Calculated properties

MACE-MPA-0 (machine-learned potential) run on Mo2In2C in P63/mmc, #194, +2% biaxial strain parallel to (0001) finished: cell volume per atom = 16.9 Å3/atom
HSE run on BaFeRhO6 in P312, #149, at 4.5 gigapascals (remark: doubtful) finished: largest single-site spin moment (m_max) = 2.675 Bohr magnetons
SevenNet-l3i5 (machine-learned potential) run on YSi2 in P6/mmm, +2% uniaxial strain along [0001] finished: E(ε) − E(0) = 2.628 meV atom⁻¹, uniaxial tensile stress (negative in compression) = 2.174 GPa
SevenNet-l3i5 (machine-learned potential) run on La3Cu4Si4 in I-43m, #217 finished: shear modulus (VRH average) = 23.98 GPa, aggregate Young's modulus Y (VRH) = 65.26 GPa, C11 = 131.3 GPa, C12 = 51.31 GPa, C44 = 16.81 GPa, Hill-averaged Poisson ratio = 0.360